Experimentally, MgO (Fm-3m) has a formation enthalpy of -3.12 eV/atom (from combustion enthalpy of the element). Calculations on rocksalt MgO with r2SCAN+rVV10 yield a formation energy from the elements of -3.03 eV atom⁻¹.
With r2SCAN+rVV10, we obtain for Ba2Lu(BO3)2Cl in P21/m, No. 11 a formation energy from the elements of -3.24 eV atom⁻¹.
With r2SCAN+rVV10, we obtain for Nb3Au in Pm-3n, No. 223 a formation energy from the elements of -0.13 eV atom⁻¹.
With r2SCAN+U, we obtain for CaV3O6 in P21/c, No. 14 a formation energy from the elements of -2.74 eV atom⁻¹.
Calculations on Ag2GeSeS2 in Cmc21, No. 36 with r2SCAN yield a formation energy from the elements of -0.28 eV atom⁻¹.
With r2SCAN, we obtain for C4H4N8 in P21/c, No. 14 a formation energy from the elements of 0.33 eV atom⁻¹.
Calculations on La6Rh3Pt in P21/m, No. 11 with r2SCAN yield a formation energy from the elements of -0.77 eV atom⁻¹.
With r2SCAN+U, we obtain for MgGe4V2O12 in P1, No. 1 a formation energy from the elements of -2.17 eV atom⁻¹.
With r2SCANh, we obtain for Lu8Bi7VO32 in C2, No. 5 a formation energy from the elements of -2.28 eV atom⁻¹.
With r2SCAN, we obtain for Pd3HgPbSe2 in R-3m a formation energy from the elements of -0.39 eV atom⁻¹.
Calculations on TiGeTe6 in C2/m, No. 12 with r2SCAN+rVV10 yield a formation energy from the elements of -0.34 eV atom⁻¹.
Calculations on NaCaLaRuO6 in Pc, No. 7 with r2SCAN yield a formation energy from the elements of -2.32 eV atom⁻¹.
With r2SCAN, we obtain for Cs8Mg3Hg(SeO4)8·24H2O in P-1 a formation energy from the elements of -1.23 eV atom⁻¹.
Calculations on LuBiTe3 in R-3m, No. 166 with r2SCAN+rVV10 yield a formation energy from the elements of -0.87 eV atom⁻¹.
With r2SCAN, we obtain for MgHfO3 in R-3 a formation energy from the elements of -3.44 eV atom⁻¹.
With r2SCAN+rVV10, we obtain for Sc2HfS4 in Cmmm a formation energy from the elements of -2.08 eV atom⁻¹.
With r2SCAN, we obtain for BaMgO2 in Pnma, No. 62 a formation energy from the elements of -2.77 eV atom⁻¹.
Calculations on Ti4C3N in I-43m, No. 217 (treated as non-magnetic) with r2SCAN yield a formation energy from the elements of -1.25 eV atom⁻¹.
Calculations on Ti2Zn3 in P4/m with r2SCAN yield a formation energy from the elements of -0.21 eV atom⁻¹.
With r2SCAN, we obtain for CaTa2C3 in P-3m1, No. 164 a formation energy from the elements of -0.43 eV atom⁻¹.
With rev-vdW-DF2, we obtain for Pt11TiS24 in R-3, No. 148 a formation energy from the elements of -0.47 eV atom⁻¹.
Calculations on Ti3Cu4Ga4 in Immm with r2SCAN yield a formation energy from the elements of -0.29 eV atom⁻¹.
Calculations on Sc36In18CN18 in P3m1, No. 156 (treated as non-magnetic) with r2SCAN yield a formation energy from the elements of -1.22 eV atom⁻¹.
Calculations on MgTeO4 in P21/c with HSE06+D3 yield a formation energy from the elements of -1.72 eV atom⁻¹.
With r2SCAN, we obtain for HfZr3N2 in Amm2, No. 38 a formation energy from the elements of -1.37 eV atom⁻¹.
With PBEsol, we obtain for Zr2Zn3Al in R-3m, No. 166 a formation energy from the elements of -0.40 eV atom⁻¹.
Calculations on Zn16Ti7SnO32 in C2/m with r2SCANh yield a formation energy from the elements of -2.29 eV atom⁻¹.
With r2SCAN, we obtain for Pb2CdRuO6 in C2/m, No. 12 a formation energy from the elements of -1.16 eV atom⁻¹.
Calculations on ZrCd7Sb16 in C2, No. 5 with r2SCAN+rVV10 yield a formation energy from the elements of -0.01 eV atom⁻¹.
Calculations on ScGaN2 in Pmc21, No. 26 with r2SCAN yield a formation energy from the elements of -1.22 eV atom⁻¹.
Calculations on Y3Sn5 in Fdd2, No. 43 with r2SCAN yield a formation energy from the elements of -0.63 eV atom⁻¹.
Calculations on Ca2CdAs2 in Cm, No. 8 with r2SCAN yield a formation energy from the elements of -1.12 eV atom⁻¹.